Calculations on the aqueous-phase hydrolysis of the Si-O linkage by water in the Si(OSiH₃)(OH)₂-OH cluster representing SiO₂ (3 additional explicit water molecules, pure water, associative mechanism) with PBE0-D3(BJ)/SMD//B3LYP-D4 (remark: this method missed its lab check) yield a G(product complex) − G(separated reactants) at 25 °C of 4.5 kJ/mol.
With ωB97M-V/SMD//B3LYP-D4, we obtain for Si–Si bond rupture on H₂O attack in aqueous medium (silicon represented by the cluster Si(OH)₃–SiH₂F) (3 additional explicit water molecules, pure water, associative mechanism) (remark: this method missed its lab check) a G(product complex) − G(separated reactants) at 25 °C of -108.2 kJ/mol.
With LC-ωPBE-D3(BJ)/SMD//B3LYP-D4, we obtain for In-P bond oxidation in an aqueous medium with H₂O₂ as the oxidizing agent (InP represented by an In(OH)₂(H₂O)-PH₂ cluster) (stepwise oxidative pathway, 1 M etchant, 4 added explicit waters) (remark: this method missed its lab check; includes the metal's uptake of water; the metal may hold too few waters) a G(product complex) − G(separated reactants) at 25 °C of -410.5 kJ/mol.
Calculations on the NH₃-assisted hydrolysis of the Si-O bond of Si(OH)₃-OH in aqueous solution (3 additional explicit water molecules, 1 M etchant, associative mechanism) with ωB97M-V/SMD//B3LYP-D4 (remark: this method missed its lab check) yield a G(product complex) − G(separated reactants) at 25 °C of 26.9 kJ/mol.
Calculations on the aqueous cleavage of the Si-O bond of Si(OH)3-OZr(OH)3 (a cluster model of a silicate of Zr) by H3PO4 (3 further explicit waters, etchant at 1 mol/L, associative path) with r2SCAN-D4/SMD//B3LYP-D4 (remark: this method missed its lab check; includes the metal's uptake of water; the metal may hold too few waters; forms with a further bridge, which can be much lower, were left out) yield a G(product complex) − G(separated reactants) at 25 °C of -37.8 kJ/mol.
Calculations on aqueous-phase scission of the zirconium–oxygen bond in Zr(OH)F₂-OZr(OH)₃ (a molecular model for ZrO₂) by HF (extra explicit waters: 3, etchant: 1 M, path: new group binds to the metal first) with ωB97M-V/C-PCM//B3LYP-D4 (remark: this method missed its lab check; includes the metal's uptake of water; the metal may hold too few waters; forms with a further bridge, which can be much lower, were left out) yield a G(product complex) − G(separated reactants) at 25 °C of -151.4 kJ/mol.
With LC-ωPBE-D3(BJ)/SMD//B3LYP-D4, we obtain for the aqueous oxidation of the Ge-Si bond of Ge(SiH3)2(OH)-SiH3 (a cluster model of SiGe) by H2O2 with HCl (3 further explicit waters, etchant at 1 mol/L, its parts already together, multistep oxidation) (remark: this method missed its lab check) a G(product complex) − G(separated reactants) at 25 °C of -437.1 kJ/mol.
With DLPNO-CCSD(T)/CBS//B3LYP-D4 plus ωB97M-V/SMD solvation, we obtain for Si–N bond cleavage by aqueous HF₂⁻ in the silicon nitride cluster model Si(OH)₃-NH₂ (with 1 more explicit water and 1 M etchant, adduct-forming associative path) (remark: this method missed its lab check; with so few waters the separated reactants lie too high, so the etchant seems too reactive) a G(product complex) − G(separated reactants) at 25 °C of -44.3 kJ/mol.
Calculations on the breaking of the Si-O bond of Si(NH₂)(OH)₂-OSiH₃ by HF together with HCl in water (silicon oxynitride cluster model) (with 3 extra water molecules treated explicitly, 1 mol L⁻¹ preassembled etchant, via an associative pathway) with ωB97M-V/C-PCM//B3LYP-D4 (remark: this method missed its lab check) yield a G(product complex) − G(separated reactants) at 25 °C of -35.8 kJ/mol.
With r2SCAN-D4/SMD//B3LYP-D4, we obtain for the aqueous cleavage of the Si-O bond of Si(OH)3-OAs(OH)2 (a cluster model of arsenic-doped oxide) by two HF (3 further explicit waters, etchant at 1 mol/L, its parts already together, associative path) (remark: this method missed its lab check) a G(product complex) − G(separated reactants) at 25 °C of -11.0 kJ/mol.
Calculations on the aqueous cleavage of the Ge-Ge bond of Ge(OGeH3)3-GeH3 (a cluster model of germanium under its native oxide) by HF (3 additional explicit water molecules, 1 M etchant, associative mechanism) with r2SCAN-D4/SMD//B3LYP-D4 (remark: this method missed its lab check) yield a G(product complex) − G(separated reactants) at 25 °C of 12.3 kJ/mol.
Calculations on the aqueous-phase hydrolysis of the Si-O linkage by water in the SiF₃-OSiH₃ cluster representing SiO₂ (no extra explicit H2O, [etchant] = 1 M, associative mechanism) with DLPNO-CCSD(T)/CBS//B3LYP-D4 plus ωB97M-V/SMD solvation (remark: this method missed its lab check) yield a G(product complex) − G(separated reactants) at 25 °C of 24.2 kJ/mol.
With r2SCAN-D4/SMD//B3LYP-D4, we obtain for the aqueous cleavage of the Si-O bond of Si(CH=CH2)(OH)2-OSiH3 (a cluster model of a low-k film or a silane's monolayer) by water (helped by H3PO4) (3 further explicit waters, etchant at 1 mol/L, associative path) (remark: this method missed its lab check) a G(product complex) − G(separated reactants) at 25 °C of 24.8 kJ/mol.
Calculations on the aqueous cleavage of the Si-O bond of Si(OH)3-OSn(OH)3 (a cluster model of a silicate of Sn) by HF (3 further explicit waters, etchant at 1 mol/L, associative path) with PBE0-D3(BJ)/SMD//B3LYP-D4 (remark: this method missed its lab check; includes the metal's uptake of water; the metal may hold too few waters; forms with a further bridge, which can be much lower, were left out) yield a G(product complex) − G(separated reactants) at 25 °C of -34.9 kJ/mol.
With ωB97M-V/SMD//B3LYP-D4, we obtain for aqueous-phase scission of the silicon–oxygen bond in Si(OSiH₃)(OH)₂-OSiH₃ (a molecular model for SiO₂) by H₃PO₄ (6 additional explicit water molecules, 1 M etchant, associative mechanism) (remark: this method missed its lab check) a G(product complex) − G(separated reactants) at 25 °C of 30.9 kJ/mol.
Calculations on the reaction of HCl with the zirconium silicate model compound Zr(OSiH₃)₂(OH)-OSiH₃ to break the Zr–O bond under aqueous conditions (microsolvated by 3 additional H2O, c(preassociated etchant) = 1 mol/L, entering ligand first adds to the metal center) with ωB97M-V/C-PCM//B3LYP-D4 (remark: this method missed its lab check; includes the metal's uptake of water; the metal may hold too few waters; forms with a further bridge, which can be much lower, were left out) yield a G(product complex) − G(separated reactants) at 25 °C of -63.5 kJ/mol.
With ωB97M-V/SMD//B3LYP-D4, we obtain for the aqueous cleavage of the Si-N bond of Si(OH)3-NHSiH3 (a cluster model of silicon nitride) by F⁻ (2 further explicit waters, etchant at 1 mol/L, associative path) (remark: this method missed its lab check) a G(product complex) − G(separated reactants) at 25 °C of -12.7 kJ/mol.
With PBE0-D3(BJ)/SMD//B3LYP-D4, we obtain for the aqueous cleavage of the In-O bond of In(OH)2(H2O)-OSn(OH)3 (a cluster model of an oxide of In, Ga, Zn or Sn, such as IGZO or ITO) by acid hydrolysis with H3O⁺ (reactants plus 3 explicit H2O, etchant conc. 1 M, hydrolysis route) (remark: this method missed its lab check; includes the metal's uptake of water; the metal may hold too few waters; forms with a further bridge, which can be much lower, were left out) a G(product complex) − G(separated reactants) at 25 °C of -80.7 kJ/mol.
With r2SCAN-D4/SMD//B3LYP-D4, we obtain for Si–N bond cleavage by aqueous HF₂⁻ in the silicon nitride cluster model Si(OH)₃-NHSiH₃ (4 additional explicit water molecules, 1 M etchant, associative mechanism) (remark: this method missed its lab check) a G(product complex) − G(separated reactants) at 25 °C of -45.7 kJ/mol.
Calculations on the aqueous cleavage of the Si-O bond of Si(OH)3-OSi(OH)3 (a cluster model of SiO2) by HF (4 further explicit waters, etchant at 1 mol/L, associative path) with LC-ωPBE-D3(BJ)/SMD//B3LYP-D4 (remark: this method missed its lab check) yield a G(product complex) − G(separated reactants) at 25 °C of 9.8 kJ/mol.
With ωB97M-V/C-PCM//B3LYP-D4, we obtain for the cleavage of the Al–O bond by H₂O₂ (O–O bond retained) in water for the AlF₂(H₂O)-OAl(OH)₂(H₂O) cluster model of Al₂O₃ (extra explicit waters: 3, etchant: 1 M, path: new group binds to the metal first) (remark: this method missed its lab check; includes the metal's uptake of water; the metal may hold too few waters; forms with a further bridge, which can be much lower, were left out) a G(product complex) − G(separated reactants) at 25 °C of -14.0 kJ/mol.
With ωB97M-V/C-PCM//B3LYP-D4, we obtain for the aqueous cleavage of the Si-Sb bond of Si(OH)3-SbH2 (a cluster model of antimony-doped silicon) by water (3 additional explicit water molecules, pure water, associative mechanism) (remark: this method missed its lab check) a G(product complex) − G(separated reactants) at 25 °C of -64.7 kJ/mol.
Calculations on B-O bond breaking by aqueous HF etchant in a B(OH)₂-OSi(OH)₃ cluster model of BSG (borosilicate glass) (6 additional explicit water molecules, 1 M etchant, associative mechanism) with ωB97M-V/SMD//B3LYP-D4 (remark: this method missed its lab check) yield a G(product complex) − G(separated reactants) at 25 °C of 13.7 kJ/mol.
With LC-ωPBE-D3(BJ)/SMD//B3LYP-D4, we obtain for the aqueous cleavage of the Ga-O bond of Ga(OH)F(H2O)-OGa(OH)2(H2O) (a cluster model of Ga2O3) by HF2⁻ (3 further explicit waters, etchant at 1 mol/L, a path on which the metal first binds the new group) (remark: this method missed its lab check; includes the metal's uptake of water; the metal may hold too few waters; forms with a further bridge, which can be much lower, were left out) a G(product complex) − G(separated reactants) at 25 °C of -29.2 kJ/mol.